{"compound": "α-cristobalite SiO2(101) with a single-silanol density of 4.9 nm⁻²", "system": "band of the O-H stretch of OH bonded to Zr (the 2nd highest in wavenumber of 3 such; one mode per cell) at the reacting site before the step Zr-O-H* + HfCl4 → Zr-O-HfCl3* + HCl (earlier: ZrCl4 binds at O-H and loses Cl as HCl, then H2O replaces the grafted group's Cl with OH, releasing HCl (three times)), cell covering 1.6 square nanometres", "method": "rev-vdW-DF2", "average length of the stretching bonds [Å]": 0.970}